* HLaLiP [No. 129]: r²SCAN hole effective mass in the ab plane 2.7 mₑ, effective hole mass along the crystallographic c axis 0.31 mₑ
* RbKAs2P [Fmmm]: r²SCAN+rVV10 hole effective mass along [010] 0.44 mₑ, mh* along a 0.78 mₑ, effective hole mass along the crystallographic c axis 2.1 mₑ
* V2O3(OH)3 [P-1]: r²SCAN+U effective hole mass along the crystallographic c axis 16 mₑ
* Mg2CoI6 [P-31m]: r²SCAN+U+rVV10 hole effective mass in the ab plane 1.9 mₑ, effective hole mass along the crystallographic c axis 2.0 mₑ
* Cr2FeKO8 [No. 12]: r²SCAN+U hole effective mass along [010] 2.1 mₑ, mh at 8° to [100] 4.1 mₑ, hole mass 8° off the ab-plane normal 32 mₑ
* HfZrO4 [P-4m2]: r²SCAN hole effective mass in the ab plane 3.0 mₑ, effective hole mass along the crystallographic c axis 1.1 mₑ
* Br4InNaTl2 [No. 10]: r²SCAN+rVV10 effective mass of holes at 12° to the bc-plane normal 0.31 mₑ, hole effective mass along [010] 0.35 mₑ, effective hole mass along a direction tilted 12° from the c axis 0.36 mₑ
* InLi2S4Y [No. 10]: r²SCAN effective mass of holes at 19° to the bc-plane normal 0.61 mₑ, effective hole mass along a direction tilted 19° from the c axis 1.5 mₑ, hole effective mass along [010] 1.7 mₑ
* K2Mg2AsP [P4mm]: r²SCAN+rVV10 hole effective mass in the ab plane 0.58 mₑ, effective hole mass along the crystallographic c axis 14 mₑ
* C13H24N2O [No. 13]: r²SCAN+rVV10 effective hole mass along the crystallographic c axis 3.3 mₑ, mh* normal to the bc plane 12 mₑ, hole effective mass along [010] 47 mₑ
* Br4HgMn [No. 166]: r²SCAN+U+rVV10 hole effective mass in the ab plane 1.7 mₑ, effective hole mass along the crystallographic c axis 11 mₑ
* CaMnOSe [No. 29]: r²SCAN effective hole mass along the crystallographic c axis 2.7 mₑ, mh* along a 3.7 mₑ, hole effective mass along [010] 37 mₑ
* Br4CeGdH2 [No. 187]: r²SCAN+rVV10 hole effective mass in the ab plane 15 mₑ
* C8H20AlNO [P-1]: r²SCAN+rVV10 mh at 5° to [100] 4.8 mₑ, hole mass 13° off the ab-plane normal 20 mₑ
* HfS6Ti2 [No. 162]: r²SCAN+rVV10 hole effective mass in the ab plane 1.1 mₑ, effective hole mass along the crystallographic c axis 0.29 mₑ
* BrCl2Cs2IPb [No. 107]: r²SCAN+rVV10 hole effective mass in the ab plane 0.32 mₑ